When the W_In defect in indium gallium zinc oxide (P2/m) (Ga and Zn ordered in rows, charge +2, spin 1/2, on the In site with 6 O at a mean 2.19 Å, about Ci symmetry, nucleus: In with 6 O at 2.13 to 2.29 Å, 3.35 Å from the atom with the most spin, mean of 2 alike) is calculated with DD-PBE0 on HSE06 geometries (remark: sensitive to the k-mesh; the isotropic part lacks core polarization), the ¹¹⁵In isotropic hyperfine constant is 367 MHz and the axial hyperfine parameter b for indium-115 (with A∥ = a + 2b) is 5.45 MHz.
We ran DD-PBE0 on HSE06 geometries on the (Se_P–Vac_P) defect complex in indium monophosphide (charge +1, spin 1/2, about C1 symmetry, nucleus: In with 2 P at 2.62 to 2.70 Å, 1 Se at 3.10 Å and 2 In at 3.14 to 3.29 Å, 3.14 Å from the atom with the most spin) (remark: this charge is never the stable one; the isotropic part lacks core polarization) and found that its ¹¹⁵In isotropic hyperfine constant is -336 MHz and its axial hyperfine parameter b for indium-115 (with A∥ = a + 2b) is 56.0 MHz.
When the (Ga_In–N_O) defect complex in bixbyite indium sesquioxide (Ia-3) (charge 0, spin 1/2, on the In site with 6 O at a mean 2.19 Å, about C1 symmetry, nucleus: In with 5 O at 2.10 to 2.22 Å and 1 N at 2.49 Å, 2.49 Å from the atom with the most spin) is calculated with r2SCAN on HSE06 geometries (remark: the isotropic part lacks core polarization), the ¹¹⁵In isotropic hyperfine constant is -224 MHz and the axial hyperfine parameter b for indium-115 (with A∥ = a + 2b) is 11.9 MHz.